When trigonal BiNb2SbS4 (P-3m1) (-1% isotropic strain within the (0001) plane) is calculated with GGA-PBEsol, the calculated band gap E_g is 0.0 eV.
We ran GGA-PBEsol on trigonal BiGaN2 (P3m1) and found that its calculated band gap E_g is 0.0 eV.
When rhombohedral TiRuO3 (R3c) is calculated with GW (G₀W₀@PBE), the calculated band gap E_g is 1.0 eV.
When tetragonal Ca2CdSnH8 (P4mm) is calculated with LDA, the calculated band gap E_g is 0.0 eV.